Simulation summary

When Sr4Zr3PbO12 in Im-3m is calculated with r2SCAN meta-GGA, the calculated density is 5.882 g/cm3, the average nearest-neighbor distance is 2.242 Å, the a-axis lattice constant is 8.329 Å and the average of the 12 shortest interatomic distances from the Sr site is 2.945 Å.